DFT results

LDA gives perovskite SrHfO3 with 1 Bi for Sr and 1 Na for Sr in 8 formula units (lowest arrangement found, stress-free, space group Pm, pseudocubic axes a ≤ b ≤ c, single domain at 0 K and fixed strain) (remark: not checked against measurements; functionals give different space groups; the cell is polar, so this may be a frozen ferroelectric's response) a relative permittivity εr in the c direction from the D–E chord between ±1 MV/cm of 66.1, an electric-field-induced polarisation in the c direction at 1 MV/cm of 5.76 μC cm⁻² and an energy stored per unit volume in a 1 MV/cm field parallel to c of 3.06 J/cm³.
LDA gives perovskite CaTiO3 with 2 Na for Ca and 2 Ta for Ti in 8 formula units (one quasi-random cell, stress-free, space group P1, pseudocubic axes a ≤ b ≤ c, single domain at 0 K and fixed strain) (remark: the same calculation in r2SCAN+rVV10 missed its lab check; the perovskite cell's tilts and polarity may come from its cation order; the cell is polar, so this may be a frozen ferroelectric's response; r2SCAN+rVV10 overestimates undoped CaTiO3's permittivity) a large-signal permittivity along a over ±1 MV/cm of 100, an electric-field-induced polarisation at 1 MV/cm along the stiffer of the ±a directions of 8.73 μC cm⁻², a stored energy density ∫E dP from 0 to 1 MV/cm along a, in the stiffer sense of 4.02 J/cm³, a field-induced polarization along a at 1 MV/cm (softer sense) of 8.84 μC cm⁻² and an energy storage density (ESD) at 1 MV/cm in the softer of the ±a directions of 4.08 J/cm³.
r2SCAN+rVV10 with PBEsol's Born charges and ε∞ predicts that a periodic (001) heterostructure of alternating B1-phase MgO and ZnO layers (3 and 1 cation planes in turn, stress-free, space group P4/mmm, pseudocubic axes a ≤ b, single domain at 0 K and fixed strain) (remark: not checked against measurements; r2SCAN+rVV10 misses the rise in permittivity seen in real (Be,Mg)O films) has a k value normal to the layers between fields of ±1 MV/cm of 11.5, a dielectric polarisation induced along the layer normal by a 1 MV cm⁻¹ field of 0.93 μC cm⁻² and a stored energy density at an out-of-plane field of 1 MV/cm of 0.47 J/cm³.
r2SCAN+rVV10 with PBEsol's Born charges and ε∞ gives perovskite-type KTaO3 in which sodium replaces 1 of the potassium atoms in 8 formula units (stress-free, space group Pm-3m, pseudocubic axes a ≤ b ≤ c, single domain at 0 K and fixed strain) (remark: this method missed its lab check; the soft mode is very sensitive to the pseudopotentials) a relative permittivity εr in the c direction from the D–E chord between ±1 MV/cm of 146, an electric-field-induced polarisation in the c direction at 1 MV/cm of 12.86 μC cm⁻² and an energy stored per unit volume in a 1 MV/cm field parallel to c of 5.11 J/cm³.
PBEsol gives perovskite SrHfO3 with 2 Sn for Hf in 8 formula units (one quasi-random cell, stress-free, space group P21/m, pseudocubic axes a ≤ b ≤ c, single domain at 0 K and fixed strain) (remark: not checked against measurements) a large-signal permittivity along a over ±1 MV/cm of 27.2, a dielectric polarisation induced along a by a 1 MV cm⁻¹ field of 2.32 μC cm⁻² and an energy storage density at 1 MV/cm along the a axis of 1.16 J/cm³.
LDA predicts that a (110) superlattice composed of the perovskites SrTiO3 and SrZrO3 (2 and 2 cation planes in turn, stress-free, space group Pc, pseudocubic axes a ≤ b, single domain at 0 K and fixed strain) (remark: the same calculation in r2SCAN+rVV10 missed its lab check; the cell is polar, so this may be a frozen ferroelectric's response; omits the quantum motion that keeps real SrTiO3 non-polar) has a k value normal to the layers between fields of ±1 MV/cm of 71.8, a dielectric polarisation induced along the layer normal by a 1 MV cm⁻¹ field of 6.27 μC cm⁻² and a stored energy density at an out-of-plane field of 1 MV/cm of 3.12 J/cm³.
PBEsol predicts that SrZrO3 perovskite (1 Ca_Zr + 1 O vacancy per 8 f.u.) (lowest arrangement found, stress-free, space group P1, pseudocubic axes a ≤ b ≤ c, single domain at 0 K and fixed strain) (remark: not checked against measurements; the cell is polar, so this may be a frozen ferroelectric's response) has a large-signal permittivity along a over ±1 MV/cm of 43.4, an electric-field-induced polarisation at 1 MV/cm along the stiffer of the ±a directions of 3.58 μC cm⁻², a stored energy density ∫E dP from 0 to 1 MV/cm along a, in the stiffer sense of 1.73 J/cm³, a field-induced polarization along a at 1 MV/cm (softer sense) of 3.93 μC cm⁻² and an energy storage density (ESD) at 1 MV/cm in the softer of the ±a directions of 1.97 J/cm³.
PBEsol predicts that perovskite-type SrHfO3 in which tin replaces 6 of the hafnium atoms in 8 formula units (one quasi-random cell, stress-free, space group P-1, pseudocubic axes a ≤ b ≤ c, single domain at 0 K and fixed strain) (remark: not checked against measurements) has a large-signal permittivity along a over ±1 MV/cm of 19.7, a dielectric polarisation induced along a by a 1 MV cm⁻¹ field of 1.66 μC cm⁻² and an energy storage density at 1 MV/cm along the a axis of 0.83 J/cm³.
r2SCAN+rVV10 with PBEsol's Born charges and ε∞ predicts that perovskite BaZrO3 with 1 Mg and 1 W both substituting for Zr per 8 formula units (lowest arrangement found, stress-free, space group C2/m, pseudocubic axes a ≤ b ≤ c, single domain at 0 K and fixed strain) (remark: not checked against measurements; its symmetry isn't settled) has a ΔD/(ε0 ΔE) along b between E = ±1 MV/cm of 75.8, a b-axis polarisation at 1 MV/cm relative to zero field of 6.62 μC cm⁻² and a b-axis energy storage density (ESD) at 1 MV/cm of 2.84 J/cm³.
PBEsol gives Ruddlesden-Popper-type Sr5Ti4O13 with 1 K and 1 Ta substituting for Sr and Ti, respectively, per 2 formula units (lowest arrangement found, stress-free, space group C2, the ideal Ruddlesden-Popper cell's axes a ≤ b, single domain at 0 K and fixed strain) (remark: the same calculation in r2SCAN+rVV10 missed its lab check; the cell is polar, so this may be a frozen ferroelectric's response) a ΔD/(ε0 ΔE) along b between E = ±1 MV/cm of 139, a b-axis polarisation at 1 MV/cm relative to zero field of 12.25 μC cm⁻² and a b-axis energy storage density (ESD) at 1 MV/cm of 4.88 J/cm³.
r2SCAN+rVV10 with PBEsol's Born charges and ε∞ predicts that anatase TiO2:Mg,Sb (1 Mg and 2 Sb at Ti sites, 16-formula-unit cell) (lowest arrangement found, stress-free, space group C2, the ideal anatase cell's axes a ≤ b, single domain at 0 K and fixed strain) (remark: this method missed its lab check) has a ΔD/(ε0 ΔE) along b between E = ±1 MV/cm of 44.3, an induced dipole moment per unit volume along b at 1 MV/cm (dielectrically stiffer sense) of 3.82 μC cm⁻², a stored energy density U under an electric field of 1 MV/cm in the less polarizable sense along b of 1.89 J/cm³, a b-axis polarization induced by a 1 MV/cm field of the softer polarity of 3.85 μC cm⁻² and a dielectric energy density at 1 MV/cm applied in the more easily polarised sense of the b axis of 1.91 J/cm³.
r2SCAN+rVV10 with PBEsol's Born charges and ε∞ predicts that anatase-phase TiO2 with 1 Sc substituted for Ti and 1 Li inserted interstitially in a cell of 16 formula units (lowest arrangement found, stress-free, space group Pmm2, the ideal anatase cell's axes a ≤ b, single domain at 0 K and fixed strain) (remark: this method missed its lab check; the cell is polar, so this may be a frozen ferroelectric's response) has a large-signal permittivity along a over ±1 MV/cm of 72.2, a dielectric polarisation induced along a by a 1 MV cm⁻¹ field of 6.31 μC cm⁻² and an energy storage density at 1 MV/cm along the a axis of 2.95 J/cm³.
PBEsol gives a (110) superlattice of rock-salt MgO and ZnO (2 and 1 cation planes in turn, stress-free, space group Immm, pseudocubic axes a ≤ b, single domain at 0 K and fixed strain) (remark: not checked against measurements; r2SCAN+rVV10 misses the rise in permittivity seen in real (Be,Mg)O films) a k value normal to the layers between fields of ±1 MV/cm of 13.2, a dielectric polarisation induced along the layer normal by a 1 MV cm⁻¹ field of 1.08 μC cm⁻² and a stored energy density at an out-of-plane field of 1 MV/cm of 0.54 J/cm³.
LDA predicts that perovskite BaTiO3 with 1 La for Ba and 1 Ga for Ti in 8 formula units (one quasi-random cell, stress-free, space group R3m, pseudocubic axes a ≤ b ≤ c, single domain at 0 K and fixed strain) (remark: the same calculation in r2SCAN+rVV10 missed its lab check; seems to include a switch that may be irreversible; the cell is polar, so this may be a frozen ferroelectric's response) has a relative permittivity εr in the c direction from the D–E chord between ±1 MV/cm of 199, an induced polarization at 1 MV/cm in the stiffer direction along the c axis of 7.81 μC cm⁻², a stored energy per unit volume at 1 MV/cm applied along c in the stiffer sense of 3.38 J/cm³, an induced polarization P_ind at E = 1 MV/cm (along c, softer polarity) of 27.28 μC cm⁻² and an energy storage density at 1 MV/cm in the softer direction along the c axis of 5.65 J/cm³.
PBEsol predicts that a CaTiO3-based perovskite alloy with 4 Na on the Ca sublattice and 4 Nb on the Ti sublattice per 8 formula units (one quasi-random cell, stress-free, space group P1, pseudocubic axes a ≤ b ≤ c, single domain at 0 K and fixed strain) (remark: the same calculation in r2SCAN+rVV10 missed its lab check; the perovskite cell's tilts and polarity may come from its cation order; seems to include a switch that may be irreversible; the cell is polar, so this may be a frozen ferroelectric's response; r2SCAN+rVV10 overestimates undoped CaTiO3's permittivity) has a large-signal permittivity along a over ±1 MV/cm of 182, an electric-field-induced polarisation at 1 MV/cm along the stiffer of the ±a directions of 11.82 μC cm⁻², a stored energy density ∫E dP from 0 to 1 MV/cm along a, in the stiffer sense of 5.25 J/cm³, a field-induced polarization along a at 1 MV/cm (softer sense) of 20.17 μC cm⁻² and an energy storage density (ESD) at 1 MV/cm in the softer of the ±a directions of 8.47 J/cm³.
PBEsol gives perovskite SrZrO3 with 1 Y and 1 Ta both substituting for Zr per 8 formula units (lowest arrangement found, stress-free, space group P-1, pseudocubic axes a ≤ b ≤ c, single domain at 0 K and fixed strain) (remark: not checked against measurements) a large-signal permittivity along a over ±1 MV/cm of 50.0, a dielectric polarisation induced along a by a 1 MV cm⁻¹ field of 4.34 μC cm⁻² and an energy storage density at 1 MV/cm along the a axis of 2.15 J/cm³.